Computed values

Crystal  Functional  Remark  Result
cubic ScPtSb(110)/cubic Cu3TaSe4(110) stack  r²SCAN+rVV10 with HSE06 band edges  -  VBO (ScPtSb − Cu3TaSe4) 1.46 eV; CBO (ScPtSb − Cu3TaSe4) -0.161 eV
ZnS0.6875Te0.3125/ZnSe0.625Te0.375 on ZnSe(001)  HSE06 + SOC  -  CBO (ZnSe0.625Te0.375 − ZnS0.6875Te0.3125) 0.129 eV; VBO (ZnS0.6875Te0.3125 − ZnSe0.625Te0.375) -0.281 eV; computed band gap E_g of ZnS0.6875Te0.3125 2.03 eV; computed band gap E_g of ZnSe0.625Te0.375 1.88 eV
monoclinic YTaO4(001)/tetragonal Ca3BN3(110) stack  r²SCAN+rVV10 with HSE06 band edges  -  VBO (YTaO4 − Ca3BN3) -3.80 eV; CBO (YTaO4 − Ca3BN3) 0.538 eV
Pnnm CuSe2(010) on Fm-3m CaO(100)  r²SCAN+rVV10  this method failed a lab check: work of separation  work per unit area to separate the interface into two free surfaces 0.412 J/m^2
γ-Bi2Sn2O7  HSE06 with spin-orbit coupling  -  offset of the lowest direct bandgap above the fundamental bandgap (HSE06 hybrid functional with spin–orbit interaction) 0.31 eV; E_g(HSE06) − E_g(HSE06+SOC) 0.46 eV
monolayer InSe contacted by VN(100)  r²SCAN+rVV10  -  unrelaxed interfacial cleavage energy 0.423 J/m^2; interlayer distance 3.11 angstrom; work function Φ of the contact 3.80 eV; shift of the vacuum level caused by the 2D overlayer 0.356 eV
cubic SrO(100)/cubic C(100) stack  r²SCAN+rVV10 with HSE06 band edges  -  VBO (SrO − C) 0.638 eV; CBO (SrO − C) 0.107 eV
fcc Pt(100)/monoclinic NdS2(100) interface  r²SCAN+rVV10 with HSE06 band edges  this method failed a lab check: a barrier's change between two metals on one substrate; 4f levels left out  electron injection barrier -0.101 eV; hole injection barrier 1.12 eV
hexagonal Pt2B(0001) on orthorhombic ScGe2(021)  r²SCAN+rVV10  -  work per unit area to separate the interface into two free surfaces 3.11 J/m^2; shortest interatomic distance across the interface 2.41 angstrom; contact potential difference 0.810 eV
monolayer SnS2 contacted by Cu(110)  r²SCAN+rVV10  the sheet didn't stay whole  unrelaxed interfacial cleavage energy 3.42 J/m^2; interlayer distance 1.60 angstrom; work function Φ of the contact 4.48 eV; shift of the vacuum level caused by the 2D overlayer 1.13 eV
HfO2 with a SrTi metal gate  DFT (r2SCAN)  a learned potential made the glass; this method failed a lab check: effective work function on HfO₂  effective work function (EWF) 3.26 eV
rhombohedral Sb2Te3(0001)/tetragonal BiOF(001) stack  r²SCAN+rVV10 with HSE06 band edges  -  VBO (Sb2Te3 − BiOF) 2.49 eV; CBO (Sb2Te3 − BiOF) -1.50 eV